Computed values

F-covered α-cristobalite SiO2(101), 4.9 F per nm², ligand transfer F* + SiCl4 → Cl* + SiFCl3, which hands Cl to a top Si atom (originally bonded to 3 O and 1 F), 1.63 nm² supercell; r2SCAN+rVV10 (remark: not checked against measurements); adsorption energy before reaction (negative if bound): -0.37 eV; reaction energy at infinite separation of both reactants and products: 0.00 eV; reaction energy from the separated reactants to the adsorbed products, before desorption: -0.40 eV; E_des(product): 0.40 eV
Si(001)-(2×1):H surface, apart from the reacting sites, reaction Si2H6(g) → SiH3* + SiH3* (dissociative adsorption) at the two atoms of one dimer (bare Si and bare Si), 2.36 nm² supercell; r2SCAN+rVV10 (remark: not checked against measurements); adsorption energy before reaction (negative if bound): -0.46 eV; energy of the product relative to the separated reactants: -2.69 eV